Computed values

crystal  space group  case  theory  remark  surface energy relative to the bulk and H2 molecules [J/m²]
ordered Si0.5Ge0.5  Pmma  (100) surface, film thickness: 3.9 Å, termination: H  DFT (PBE)  doubtful: it includes the strain energy of another functional's geometry  0.181
hexagonal-diamond Ge  P63/mmc  (11-20) surface, 4.0 Å film, hydrogen-capped  DFT (PBE)  doubtful: it includes the strain energy of another functional's geometry  0.211
diamond cubic Si  Fd-3m  (001) surface, 4.1 Å film, hydrogen-capped  r2SCAN meta-GGA  -  0.507
ordered Sn0.5Ge0.5  R-3m  (11-20) surface, film thickness: 8.8 Å, termination: H  PET-OMAD-S (machine-learned potential)  -  0.278
zinc-blende SiC  -  (110) surface, film thickness: 6.2 Å, termination: H  r2SCAN+D4  doubtful: it includes the strain energy of another functional's geometry  0.107
Ge3 Si2 Sn1  Imm2  (010) surface, film thickness: 12.3 Å, termination: H  SevenNet-0 (machine-learned potential)  -  0.063